First-principles data

| compound | case | theory | remark | nuclear quadrupole coupling constant C_Q of ¹⁷O [MHz] |
|---|---|---|---|---|
| InGaZnO4 (amorphous, low density, 4.75 g/cm³) | O atom (bonded to 2 In and 1 Ga; to 2 In, 1 Ga and 1 Zn without the defect; 3.18 Å from the defect) at an O vacancy holding one H (charge +1; as H on metal; the missing O was bonded to 1 In and 3 Zn; nearest metals Zn at 1.9 Å, In at 1.9 Å, Zn at 2.0 Å, Zn at 3.1 Å and Zn at 3.2 Å) | HSE06 on r2SCAN geometries | such values missed their lab check; a learned potential made the glass | 4.86 |